Calculated properties

compound; system; method; remark; DOS(EF) of cation plane 13 [per eV per cation]; DOS(EF) of cation plane 14 [per eV per cation]; DOS(EF) of cation plane 15 [per eV per cation]; DOS(EF) of cation plane 16 [per eV per cation]
a shorted capacitor of tetragonal (P4mm) KNbO3 (001) between TiN(001) electrodes; 16 cation planes thick, ending in NbO2 below and KO above, rock-salt TiN strained to fit the film, started as one domain, polarized toward the top interface, polarity named as it started, planes counted from the interface that the polarization points away from; r²SCAN+rVV10; "not checked against measurements; the electrode is strained by up to 6.0%; the film split into two opposed domains, so its polarization and field are only means"; 0.55; 0.0063; 0.54; 0.033